Simulation summary

r2SCAN meta-GGA gives interstitial helium (He_i) in ZnSr2O3 [Immm] (remark: in a cell of 24 atoms) a binding energy of a single interstitial He atom of -1.10 eV and a partial atomic volume of a single added He atom of 4.6 Å³.

r2SCAN meta-GGA predicts that interstitial helium (He_i) in Ga4Ni6Y [P-6m2] (remark: in a cell of 22 atoms) has a binding energy of a single interstitial He atom of -2.55 eV and a partial atomic volume of a single added He atom of 7.2 Å³.

r2SCAN meta-GGA gives interstitial He in Lu2Nb3N [P4/nmm] a binding energy of a single interstitial He atom of -1.98 eV, a partial atomic volume of a single added He atom of 4.9 Å³ and a change in total magnetic moment of the cell on adding one He atom of -2.32 μ_B.

SCAN predicts that interstitial He in Sc2Al2S2F7 [I4/mmm] (remark: in a cell of 26 atoms) has a binding energy of a single interstitial He atom of -0.12 eV and a partial atomic volume of a single added He atom of 0.8 Å³.